DFT results

| formula | symmetry | system | method | electronic DOS in a window of about ±0.2 eV centered on the Fermi energy [states/eV per atom] |
|---|---|---|---|---|
| (110)-oriented Ti2HfCN2 surface | I4/mmm | film 4.4 angstroms in thickness | DFT (PBEsol) | 0.467 |